{"formula": "MgBeC", "sg": "P4/nmm", "xc": "r2SCAN+rVV10", "net magnetic moment μ [μ_B/atom]": 0.00}
{"formula": "rhombohedral BiTl3O3", "sg": "R3", "xc": "DFT-r2SCAN", "net magnetic moment μ [μ_B/atom]": 0.00}
{"formula": "hexagonal Al3Lu2C3N", "sg": "P6_3/mmc", "xc": "DFT-r2SCAN", "net magnetic moment μ [μ_B/atom]": 0.00}
{"formula": "hexagonal Ga4ZnON4", "sg": "P6_3mc", "xc": "DFT-r2SCAN", "net magnetic moment μ [μ_B/atom]": 0.00}
{"formula": "PrPd2In", "sg": "Fm-3m", "xc": "r2SCAN+rVV10", "remark": "4f moments left out", "net magnetic moment μ [μ_B/atom]": 0.00}
{"formula": "hexagonal AuTi2N", "sg": "P6_3/mmc", "xc": "DFT-r2SCAN", "net magnetic moment μ [μ_B/atom]": 0.00}
{"formula": "orthorhombic GeSb2O5", "sg": "Cmc2_1", "xc": "r2SCAN+rVV10", "net magnetic moment μ [μ_B/atom]": 0.00}
{"formula": "cubic TaZr7N8", "sg": "Fm-3m", "xc": "DFT-r2SCAN", "net magnetic moment μ [μ_B/atom]": 0.00}
{"formula": "cubic Ni4ZrMg", "sg": "F-43m", "xc": "DFT-r2SCAN", "net magnetic moment μ [μ_B/atom]": 0.00}
{"formula": "cubic CoFe3Sc2", "sg": "P4_332", "xc": "DFT-r2SCAN", "net magnetic moment μ [μ_B/atom]": 1.12}
{"formula": "SrZnGaSi5As2", "sg": "P-3m1", "xc": "DFT-r2SCAN", "net magnetic moment μ [μ_B/atom]": 0.00}
{"formula": "rhombohedral SnSeS", "sg": "R3m", "xc": "HSE06+D3", "net magnetic moment μ [μ_B/atom]": 0.00}
{"formula": "Zr2MoC3", "sg": "Immm", "xc": "DFT-r2SCAN", "net magnetic moment μ [μ_B/atom]": 0.00}
{"formula": "monoclinic TaTiO4", "sg": "P2_1/c", "xc": "DFT-r2SCAN", "net magnetic moment μ [μ_B/atom]": 0.00}
{"formula": "rhombohedral GaBi5F6", "sg": "R32", "xc": "DFT-r2SCAN", "net magnetic moment μ [μ_B/atom]": 0.00}
{"formula": "trigonal ScAgSe2", "sg": "P-3m1", "xc": "DFT-HSE06", "net magnetic moment μ [μ_B/atom]": 0.00}
{"formula": "monoclinic Sn2MgO5", "sg": "C2/c", "xc": "DFT-HSE06", "net magnetic moment μ [μ_B/atom]": 0.00}
{"formula": "Tl2VO4", "sg": "P-3m1", "xc": "r2SCAN+U", "net magnetic moment μ [μ_B/atom]": 0.00}
{"formula": "rhombohedral Ga2Zn2O5", "sg": "R3m", "xc": "DFT-r2SCAN", "net magnetic moment μ [μ_B/atom]": 0.00}
{"formula": "Heusler AlPd2Sc", "sg": "Fm-3m", "xc": "DFT-r2SCAN", "net magnetic moment μ [μ_B/atom]": 0.00}
{"formula": "tetragonal Ru2BaH6", "sg": "P4_12_12", "xc": "DFT-r2SCAN", "net magnetic moment μ [μ_B/atom]": 0.00}
{"formula": "Ti3Ru3AsP2", "sg": "P-62m", "xc": "r2SCAN+rVV10", "net magnetic moment μ [μ_B/atom]": 0.00}
{"formula": "tetragonal Bi2YBa4SbO12", "sg": "P4/mmm", "xc": "DFT-r2SCAN", "net magnetic moment μ [μ_B/atom]": 0.00}
{"formula": "orthorhombic AlN", "sg": "Pbam", "xc": "DFT-r2SCAN", "net magnetic moment μ [μ_B/atom]": 0.00}